First-principles data

| formula | space group | system | method | result |
|---|---|---|---|---|
| hexagonal Sc₂GaN₃ | P-6m2, hexagonal | - | PBEsol | ΔE_f -1.34 eV atom⁻¹ |
| cubic NbNi₃ | Pm-3m, cubic | at 7.5 GPa | PBEsol | calculated electronic band gap 0.00 eV |